First-principles data

Fe2SSe [P-6m2]
functional: r²SCAN+rVV10
heat of formation: -0.04 eV atom⁻¹

anti-Ruddlesden-Popper Sr4Sb2O [I4/mmm]
functional: SevenNet-0 (machine-learned potential)
heat of formation: -1.59 eV atom⁻¹

Li5PO [F-43m]
functional: PBE
remark: doubtful: it includes the strain energy of another functional's geometry
heat of formation: -0.77 eV atom⁻¹

TiGe2N4 [R3m]
functional: PET-MAD-S 1.6 (machine-learned potential)
heat of formation: -0.53 eV atom⁻¹

W2CoNi [Pmmm]
functional: revTPSS
remark: doubtful: it includes the strain energy of another functional's geometry
heat of formation: 0.07 eV atom⁻¹

SnSiO4 [F-43m]
functional: PBEsol
remark: doubtful: it includes the strain energy of another functional's geometry
heat of formation: -1.98 eV atom⁻¹

SbNbTe4 [Imma]
functional: r2SCAN
heat of formation: -0.28 eV atom⁻¹

SnGe4Si [P3m1]
functional: PBE
heat of formation: 0.06 eV atom⁻¹

BiMnS3 [C2/m]
functional: rev-vdW-DF2
heat of formation: -0.47 eV atom⁻¹

Zr2NbSiO8 [Cmmm]
functional: PBE
heat of formation: -2.86 eV atom⁻¹

MnGeTe2 [Pmmm]
functional: PET-OMat-S (machine-learned potential)
heat of formation: -0.06 eV atom⁻¹

Cr4AlGeC2 [P-6m2]
functional: PET-OMat-S (machine-learned potential)
heat of formation: -0.16 eV atom⁻¹

CrFeSb2 [P-3m1]
functional: MACE-MPA-0 (machine-learned potential)
heat of formation: 0.08 eV atom⁻¹

CaSrTi2O6 [Amm2]
functional: PBEsol
heat of formation: -3.22 eV atom⁻¹

Sb2GaP2As [P3m1]
functional: WC
heat of formation: 0.11 eV atom⁻¹

PdMn [P4/mmm]
functional: LDA
remark: doubtful: the run may have ended in a false, metastable or unconverged electronic or spin state
heat of formation: 0.01 eV atom⁻¹

RuMo5N6 [P-3m1]
functional: PBE
heat of formation: -0.24 eV atom⁻¹

TaVN2 [Imm2]
functional: PET-OMAD-S (machine-learned potential)
heat of formation: -1.35 eV atom⁻¹

RuCoPtSi6 [P3m1]
functional: optB86b-vdW
remark: doubtful: it includes the strain energy of another functional's geometry
heat of formation: -0.37 eV atom⁻¹

ZnGeN2 [P3m1]
functional: vdW-DF-cx
heat of formation: -0.26 eV atom⁻¹

Sc3B5N8 [P3m1]
functional: PBE+D3(BJ)
heat of formation: -0.45 eV atom⁻¹

AlGa2N3 [P3m1]
functional: LDA
heat of formation: -1.13 eV atom⁻¹

Li2TaNbO6 [R3]
functional: MACE-MPA-0 (machine-learned potential)
heat of formation: -2.76 eV atom⁻¹

Nb4CrN5 [I4/mmm]
functional: PET-OMat-S (machine-learned potential)
remark: not the ground state
heat of formation: -0.86 eV atom⁻¹

Os2Si3 [P-4c2]
functional: r²SCAN+rVV10
remark: doubtful: it includes the strain energy of another functional's geometry
heat of formation: -0.43 eV atom⁻¹
measured: Os2Si3 (Pbcn): formation enthalpy -49.5 kcal/mol, or -0.429 eV/atom (298 K)

GaBiTe4 [P2/m]
functional: MACE-MPA-0 (machine-learned potential)
remark: doubtful: it includes the strain energy of another functional's geometry
heat of formation: -0.08 eV atom⁻¹

Zr6AlSiC4 [P-6m2]
functional: PBE
heat of formation: -0.84 eV atom⁻¹

TaC [P63/mmc], started as NiAs type
functional: PBEsol
heat of formation: -0.30 eV atom⁻¹
measured: TaC (Fm-3m): formation enthalpy -143.6 kJ/mol, or -0.7442 eV/atom (298 K)

Hf3AuZn2 [P-3m1]
functional: SevenNet-l3i5 (machine-learned potential)
heat of formation: -0.28 eV atom⁻¹

TiRuIrAl [P4mm]
functional: PET-OMat-S (machine-learned potential)
heat of formation: -0.89 eV atom⁻¹

HgBi2TiO6 [P4mm]
functional: MACE-MPA-0 (machine-learned potential)
remark: doubtful: it includes the strain energy of another functional's geometry
heat of formation: -1.68 eV atom⁻¹

MgGeO2 [P4/nmm]
functional: r2SCAN
remark: doubtful: it includes the strain energy of another functional's geometry
heat of formation: -1.71 eV atom⁻¹